First-principles data

* low-density amorphous InGaZnO₄ (5.53 g/cm³), O atom (bonded to 3 In at 2.02 to 2.12 Å), defect-free, quenched sample 8: LAK on r²SCAN geometries (remark: such values missed their lab check; a learned potential made the glass) ¹⁷O quadrupole coupling C_Q (eQV_zz/h) 4.62 MHz